Calculated properties

| formula | case | theory | remark | result |
|---|---|---|---|---|
| 6-coordinate surface site on α-AlF₃(011̄2) | reaction AlBr* + F* + HBr(g) → AlBr2* + HF(g) at a top Al atom (originally bonded to 6 F), 1.92 nm² cell | r2SCAN+rVV10 | not checked against measurements; a state may be metastable | reaction energy ΔE for taking up the ligand 0.90 eV |
| atomic O adsorbed on Ru(0001) precovered with 1.3 cod per nm² | 1.59 nm² cell, cod: 1,5-cyclooctadiene | rev-vdW-DF2 | - | nearest surface Ru distance from adsorbate O 2.00 Å |
| Ir(001)/P4mm-PbZr₀.₅Ti₀.₅O₃(001)/Ir(001) junction in short circuit | 16 cation planes thick, ending in (Zr,Ti)O2 below and PbO above, ordered alloy, fcc Ir strained to fit the film, abrupt single-domain model, polarized away from the top interface, at the interface that the polarization points away from | r2SCAN+rVV10 | not checked against measurements | density of atomic contacts across the interface between film-side O and electrode-side Ir 6.3 per nm²; min. contact length (film O to electrode Ir) 1.92 Å; average contact length d_avg from oxygen in the film to iridium in the electrode 1.98 Å; density of atomic contacts across the interface between film-side Pb and electrode-side Ir 6.3 per nm²; min. contact length (film Pb to electrode Ir) 2.70 Å; average contact length d_avg from lead in the film to iridium in the electrode 2.70 Å |
| isolated Cl adatom on Cu(110) | - | RPBE | the same calculation in r2SCAN+rVV10 missed its lab check on barriers | hopping diffusion barrier E_hop along the lowest-barrier direction 0.289 eV |